[AM05] MgLa2MoO6 in R-3: net moment = 0.2 μB/atom
[WC] Zr4HfCrN6 in C2/m: net moment = 0.1 μB/atom
[GGA-PBEsol] RuCo₄Cu₃ in #8, lattice parameters set to Rh₃Co₄Ru values: net moment = 0.9 μB/atom
[BEEF-vdW] Mn₂CrI₆ in #12, +0.5% (001) biaxial strain: net moment = 1.6 μB/atom
[LDA (VWN)] TiCoCuZn in F-43m: net moment = 0.0 μB/atom
[PBEsol+SOC] MnFe₇ in #47: net moment = 2.2 μB/atom
[r²SCAN] Fe3Co3Pt2 in Fmmm (remark: doubtful: it relaxed to a cell whose proportions differ from the given one's by over 8%): net moment = 2.0 μB/atom
[GGA-PBEsol] InPt₂Cr in #123: net moment = 0.0 μB/atom
[PBEsol+SOC] SnFeMg in #129, FM configuration: net moment = 0.7 μB/atom
[rVV10+U] Ga₃Pd₂Gd in #191: net moment = 1.2 μB/atom
[GGA-PBEsol] VPt4Ge3 in I4/mmm, on the lattice of VRu4Ge3: net moment = 0.2 μB/atom
[LDA+SOC] Ir₆CrNb in #123: net moment = 0.1 μB/atom